First-principles data

Zr3SiC2 (P63/mmc) / r²SCAN / phonon-limited resistivity at 300 K along the most conductive direction (r2SCAN, with any spin-orbit correction) 29.75 μΩ-cm